{"compound": "Na3CeCr2Se6", "space_group": "C2/m, monoclinic", "method": "HSE", "calculated band gap [eV]": 1.58}
{"compound": "TlYMgCl6", "space_group": "P-31c, trigonal", "method": "HSE", "calculated band gap [eV]": 5.36}
{"compound": "LaScNiP2", "space_group": "P6_3mc, hexagonal", "method": "HSE", "calculated band gap [eV]": 0.07}
{"compound": "PuBr5Cl", "space_group": "Cm, monoclinic", "method": "HSE", "calculated band gap [eV]": 0.00}
{"compound": "PtAgBi", "space_group": "F-43m", "method": "HSE", "calculated band gap [eV]": 0.00}
{"compound": "Ba2NiPt3Sb4", "space_group": "P-4m2, tetragonal", "method": "r²SCAN", "calculated band gap [eV]": 0.00}
{"compound": "Ra6Te5S", "space_group": "C2/m, monoclinic", "method": "r2SCAN+rVV10", "calculated band gap [eV]": 2.16}
{"compound": "U2O2Cl5", "space_group": "Cmmm, orthorhombic", "method": "HSE", "calculated band gap [eV]": 1.34}
{"compound": "C12H9Br2O4P", "space_group": "Pc, monoclinic", "method": "HSE", "calculated band gap [eV]": 4.99}
{"compound": "β-Zr2O(PO4)2", "method": "GW (G0W0 from r2SCAN)", "calculated band gap [eV]": 7.12}
{"compound": "FePtO4", "space_group": "Cmmm", "method": "r2SCAN+U", "calculated band gap [eV]": 0.00}
{"compound": "K2TlGaF6", "space_group": "R-3, rhombohedral", "method": "HSE", "calculated band gap [eV]": 5.89}
{"compound": "Sr2Co2O5", "space_group": "Pm, monoclinic", "method": "HSE", "calculated band gap [eV]": 0.00}
{"compound": "RbMg2Cd2Sb3", "space_group": "Pmmm", "method": "HSE", "calculated band gap [eV]": 0.80}
{"compound": "LaWBO6", "space_group": "P2_1, monoclinic", "method": "HSE", "calculated band gap [eV]": 5.49}
{"compound": "Cs2LiCaBr5", "space_group": "Cmc2_1, orthorhombic", "method": "HSE", "calculated band gap [eV]": 5.54}